Computed values

Compound & Symmetry & Case & Method & Remark & Result \\
\hline
HfZr$_2$Ni$_3$Ga$_3$ & Amm2, orthorhombic & - & PET-OMat-S (machine-learned potential) & - & volume per atom 15.7 Å³ per atom \\
BiI & P$\bar{1}$, triclinic & neutral vacant I site (site 3 of 4), 32-atom cell, Bi-rich growth conditions & HSE06+D3(BJ) & doubtful: it includes the strain energy of another functional's geometry & ΔE$_f$ 1.62 eV \\
La$_8$Au$_6$LiCu & Fmm2, orthorhombic & - & BEEF-vdW & - & DOS within ~0.4 eV of E$_F$ 1.052 states/eV per atom \\
La$_3$AgO$_6$ & P2/m, monoclinic & (110) surface plane, 12.7 Å thick film & r2SCAN+D3(BJ)-ATM & - & computed smallest direct gap 1.389 eV \\